## ZrMoSi (I4/mmm, No. 139)
r2SCAN meta-GGA results
resistivity times mean free path along worst axis: 14.8 ×10⁻¹⁶ Ω m²

## Ti6Ir5Pd (C2/m, No. 12)
r2SCAN meta-GGA results
resistivity times mean free path along worst axis: 38.2 ×10⁻¹⁶ Ω m²

## Ti6NbIn5 (Cmmm, No. 65)
r2SCAN meta-GGA results
resistivity times mean free path along worst axis: 30.2 ×10⁻¹⁶ Ω m²

## Sc3Co8Cu (R3m)
r2SCAN meta-GGA results
resistivity times mean free path along worst axis: 18.1 ×10⁻¹⁶ Ω m²
spin polarisation of current: 50 %